Computed values

- Bi$_{2}$CaO$_{4}$ in C2/c, #15, Ca self-interstitial, in the growth that favours it most: r2SCAN with HSE06 band edges (remark: further charges may be stable) E$_{form}$ at the VBM (q = +2) -1.96 eV, E$_{form}$ at the VBM (q = +1) 1.37 eV, E$_{form}$ at the VBM (q = 0) 4.37 eV
- GaP3O9 in P21/c, (011) surface, ending in half a plane of Ga2O6 over P: r2SCAN occupied surface-state level above the bulk VBM 1.92 eV, energy of the lowest unoccupied surface state below the CBM 2.83 eV, direction-averaged surface stress (tensile positive) 1.0 N/m
- SrGeO$_{3}$ in P$\bar{1}$, #2, substitutional Li impurity at the Sr site, site 2i at 0.42 0.84 0.99: r2SCAN with HSE06 band edges (remark: further charges may be stable) number of unpaired electrons in the 0 charge state 1, number of unpaired electrons in the -1 charge state 0.00
- FeDyC$_{2}$ in Amm2, #38, single scandium impurity atom: r2SCAN (remark: it replaces Dy) solution energy E$_{sol}$ at solute saturation 0.54 eV, solute relaxation volume -3.9 Å³ per solute atom
- Ga$_{3}$Co$_{2}$La$_{3}$(001) slab in C2/m, #12, top layer half a plane of Ga, then La: r2SCAN E$_{vac}$ − E$_{F}$ 3.00 eV
- zincite (ZnO), Cu–Sn defect pair (Cu$_\text{Zn}$–Sn$_\text{Zn}$): HSE06 (remark: at or just beyond a band edge in HSE06) E(0/+1) - E$_{VBM}$ 2.81 eV, E$_{CBM}$ - E(0/+1) -0.28 eV
- Nb$_{2}$CaO$_{4}$ in Pbcm, #57, substitutional N impurity at the O site, site 8e at 0.01 0.14 0.5: HSE06 E(-1/0) - E$_{VBM}$ 0.07 eV, E$_{CBM}$ - E(-1/0) 2.00 eV
- X1-Lu$_{2}$SiO$_{5}$, Si self-interstitial, in the growth that favours it most: r2SCAN with HSE06 band edges E$_{form}$ at the VBM (q = +4) -8.76 eV, E$_{form}$ at the VBM (q = +3) -5.08 eV, E$_{form}$ at the VBM (q = +2) -2.84 eV, E$_{form}$ at the VBM (q = +1) 1.35 eV, E$_{form}$ at the VBM (q = 0) 5.72 eV, E$_{form}$ at the VBM (q = -1) 10.57 eV
- Ba$_{2}$Sc$_{2}$B$_{4}$O$_{11}$ in C2/c, #15, substitutional Si impurity at the B site, site 8f at 0.05 0.33 0.91, in the growth that favours it most: r2SCAN with HSE06 band edges (remark: further charges may be stable) E$_{form}$ at the VBM (q = +1) -2.23 eV
- ordered CdGe$_{0.5}$Si$_{0.5}$P$_{2}$ in I$\bar{4}$, #82, neutral Si vacancy, Si-rich: r2SCAN (remark: ends as P on Si's site beside a vacancy of P) formation energy 2.30 eV
- FeMo3S4 in P-1, (010) surface, ending in FeS over S, from the bulk band edges: HSE06 electron affinity 4.04 eV
- CaGe2O5 in Pbam, Cl on O's site, site 4g at 0.16 0.06 0: HSE06 (remark: further charges may be stable) E(0/+1) - E$_{VBM}$ 4.83 eV, E$_{CBM}$ - E(0/+1) 0.04 eV
- Cu$_{2}$SO$_{4}$(001) slab in Fddd, #70, top layer CuO$_{2}$, then S, from the bulk band edges: r2SCAN+rVV10 electron affinity 3.57 eV
- PbFCl-type LaSF(100) slab, top layer half a plane of LaSF, then LaSF, from the bulk band edges: r2SCAN electron affinity 3.79 eV
- InP$_{4}$N$_{7}$(100) slab in Pmn2$_{1}$, #31, top layer P, then N, from the bulk band edges: r2SCAN ionization potential (IP) 6.53 eV
- Pd$_{4}$Se(001) slab in P$\bar{4}$2$_{1}$c, #114, top layer Se, then 2 Pd: r2SCAN E$_{vac}$ − E$_{F}$ 5.12 eV
- Au3ScO6 in P-1, interstitial H: HSE06 (remark: further charges may be stable) E(0/+1) - E$_{VBM}$ 1.77 eV, E$_{CBM}$ - E(0/+1) 0.77 eV
- breyite (CaSiO3) in P-1, (001) surface, ending in 2 O over O, from the bulk band edges: HSE06 ionization potential (IP) 7.31 eV
- Ca2LaNbO6 in R3, Eu on Ca's site, site 3a at 0 0 0: HSE06 E(0/+1) - E$_{VBM}$ 3.63 eV, E$_{CBM}$ - E(0/+1) 1.70 eV
- Mg2GeO4 in Fd-3m, Cl on O's site, in the growth that favours it most: r2SCAN with HSE06 band edges E$_{form}$ (E$_{F}$ at midgap) 2.05 eV
- NaP in P2$_{1}$2$_{1}$2$_{1}$, #19, substitutional O impurity at the P site, site 4a at 0.15 0.18 0.12, in the growth that favours it most: r2SCAN with HSE06 band edges E$_{form}$ (E$_{F}$ at midgap) 2.27 eV
- 10H-ZnS(21$\bar{3}$0) slab, top layer ZnS (out of Zn$_{3}$S$_{3}$), then half a plane of Zn$_{4}$S$_{4}$, Zn$_{2}$S$_{2}$ (out of Zn$_{3}$S$_{3}$) and Zn$_{3}$S$_{3}$, from the bulk band edges: r2SCAN ionization potential (IP) 6.34 eV; vs expt.: ZnS (phase not stated): ionisation energy = 7.5 eV
- wurtzite GaN in P6$_{3}$mc, #186, Al–F defect pair (Al$_\text{Ga}$–F$_\text{N}$): r2SCAN metastable E(+1/+2) - E$_{VBM}$ 2.17 eV, metastable E(0/+1) - E$_{VBM}$ 1.78 eV
- Ca$_{5}$Ge$_{2}$N$_{6}$ in C2/m, #12, neutral Ca vacancy, site 4h at 0 0.25 0.5, Ca-rich: r2SCAN formation energy 5.37 eV
- CaMnBi2 in P4/nmm, (100) surface, ending in CaMnBi2 over CaMnBi2: r2SCAN+rVV10 local moment on the manganese atoms nearest the surface 4.21 μ_B
- tetragonal ErCoGa₅(100) surface in P4/mmm, terminated by half a plane of Ga over ErCoGa₂: r2SCAN direction-averaged surface stress (tensile positive) 1.8 N/m
- strontium vanadate fluorapatite (V$_{3}$Sr$_{5}$O$_{12}$F), (10$\bar{1}$1)-oriented surface, top layer half a plane of O, then Sr, O, half a plane of O and SrVO: r2SCAN surface energy σ 0.74 J m⁻²
- Sc$_{3}$S$_{4}$ in C2/m, #12, single arsenic impurity atom: r2SCAN (remark: it replaces S; with a chemical potential of -2.29 eV for the replaced atom) enthalpy of solution from the pure element -0.78 eV
- anti-Ruddlesden-Popper Ca$_{4}$Sb$_{2}$O(110) slab, top layer half a plane of Ca, then Ca$_{2}$Sb$_{2}$O, from the bulk band edges: HSE06 ionization potential (IP) 2.74 eV
- SnPtCa$_{2}$O$_{6}$ in P2$_{1}$/c, #14, substitutional Er impurity at the Ca site: r2SCAN with HSE06 band edges (remark: further charges may be stable) emission FWHM at 300 K for hole capture in charge state 0 0.58 eV
- ZnSr$_{2}$SbP in P2$_{1}$/m, #11, substitutional Li impurity at the Zn site: r2SCAN+rVV10 with HSE06 band edges E(-1/0) - E$_{VBM}$ 0.01 eV, E$_{CBM}$ - E(-1/0) 0.98 eV
- scheelite-type MoBaO$_{4}$ in I4$_{1}$/a, #88, O self-interstitial: r2SCAN with HSE06 band edges E(+2/+3) - E$_{VBM}$ 0.62 eV, E$_{CBM}$ - E(+2/+3) 4.97 eV, E(+1/+2) - E$_{VBM}$ 0.72 eV, E$_{CBM}$ - E(+1/+2) 4.86 eV, E(0/+1) - E$_{VBM}$ 1.08 eV, E$_{CBM}$ - E(0/+1) 4.50 eV